{"compound": "orthorhombic CsCuSe", "space_group": "Cmcm, orthorhombic", "method": "r2SCAN meta-GGA", "conduction-band effective mass [m₀]": 0.38}